Simulation summary

[SevenNet-0 (machine-learned potential)] BiMn2Sb (P-6m2): elastic stiffness coefficient c44 = 35.14 GPa
[GGA-PBE] NaLi3Sb2Nb2O12 (R3): elastic stiffness coefficient c44 = 103.6 GPa, highest Gamma-point phonon wavenumber of the calculated cell = 827.6 cm⁻¹
[PBE+D3(BJ)] CaCl2 (P-3m1): elastic stiffness coefficient c44 = 5.14 GPa, Poisson's ratio (Voigt–Reuss–Hill average) = 0.268
[rev-vdW-DF2] NbWTe4 (P-6m2): elastic stiffness coefficient c44 = 19.67 GPa, Poisson's ratio (Voigt–Reuss–Hill average) = 0.226
[MACE-MPA-0 (machine-learned potential)] B4LaRu6Y (P6/mmm): elastic stiffness coefficient c44 = 60.52 GPa, highest Gamma-point phonon wavenumber of the calculated cell = 586.8 cm⁻¹, ΔE_mix vs. P6/mmm LaRu3B2 and P6/mmm YRu3B2 = 17.75 meV atom⁻¹, Poisson's ratio (Voigt–Reuss–Hill average) = 0.334, longitudinal acoustic velocity (polycrystalline average) = 5.508 km/s, speed of sound (shear waves, polycrystal) = 2.753 km/s
[PET-MAD-S 1.6 (machine-learned potential)] CGa2S (R3m): elastic stiffness coefficient c44 = 39.41 GPa
[MACE-MPA-0 (machine-learned potential)] Cd3HgZn4Se8 (R3m): elastic stiffness coefficient c44 = 14.61 GPa, highest Gamma-point phonon wavenumber of the calculated cell = 192.9 cm⁻¹, ΔE_mix vs. R3m CdZnSe2 and R3m HgZnSe2 = 0.251 meV atom⁻¹, Poisson's ratio (Voigt–Reuss–Hill average) = 0.336, longitudinal acoustic velocity (polycrystalline average) = 3.533 km/s, speed of sound (shear waves, polycrystal) = 1.758 km/s
[PET-MAD-S 1.6+D3(BJ) (machine-learned potential)] Br2CsK (R-3m): elastic stiffness coefficient c44 = 12.76 GPa
[MACE-MPA-0 (machine-learned potential)] InN3Sc2 (I4/mmm): elastic stiffness coefficient c44 = 131.2 GPa
[SevenNet-l3i5 (machine-learned potential)] Br2CsRb (P4/mmm): elastic stiffness coefficient c44 = 3.34 GPa, Poisson's ratio (Voigt–Reuss–Hill average) = 0.313, longitudinal acoustic velocity (polycrystalline average) = 2.344 km/s, speed of sound (shear waves, polycrystal) = 1.222 km/s, Debye characteristic temperature from elastic data = 119.3 K
[PET-OMat-S (machine-learned potential)] C3Si2Ti (P63mc): elastic stiffness coefficient c44 = 51.36 GPa, Poisson's ratio (Voigt–Reuss–Hill average) = 0.284
[PET-OMat-S (machine-learned potential)] Al3C3Zn (R3m): elastic stiffness coefficient c44 = 66.91 GPa
[EAM (force field)] AgCoCu2 (P-6m2): elastic stiffness coefficient c44 = 26.37 GPa, Poisson's ratio (Voigt–Reuss–Hill average) = 0.382, longitudinal acoustic velocity (polycrystalline average) = 4.208 km/s, speed of sound (shear waves, polycrystal) = 1.837 km/s, Debye characteristic temperature from elastic data = 260.5 K
[MACE-MPA-0 (machine-learned potential)] scandium orthoaluminate (ScAlO3) (R32): elastic stiffness coefficient c44 = 88.80 GPa, highest Gamma-point phonon wavenumber of the calculated cell = 654.4 cm⁻¹, Poisson's ratio (Voigt–Reuss–Hill average) = 0.281, longitudinal acoustic velocity (polycrystalline average) = 9.112 km/s, speed of sound (shear waves, polycrystal) = 5.029 km/s, Debye characteristic temperature from elastic data = 766.1 K; vs measured: ScAlO3 (perovskite, Pnma): longitudinal speed of sound = 10.08 km/s (isotropic aggregate), transverse speed of sound = 5.72 km/s (isotropic aggregate)
[MACE-MPA-0 (machine-learned potential)] Ga3Sc2AlP5N (P31m): elastic stiffness coefficient c44 = 21.18 GPa, highest Gamma-point phonon wavenumber of the calculated cell = 584.1 cm⁻¹, Poisson's ratio (Voigt–Reuss–Hill average) = 0.398, longitudinal acoustic velocity (polycrystalline average) = 5.104 km/s, speed of sound (shear waves, polycrystal) = 2.106 km/s, Debye characteristic temperature from elastic data = 258.6 K
[PET-OMat-S (machine-learned potential)] WAlN2 (P3m1): elastic stiffness coefficient c44 = 78.30 GPa, Poisson's ratio (Voigt–Reuss–Hill average) = 0.334, longitudinal acoustic velocity (polycrystalline average) = 6.314 km/s, speed of sound (shear waves, polycrystal) = 3.156 km/s, Debye characteristic temperature from elastic data = 470.6 K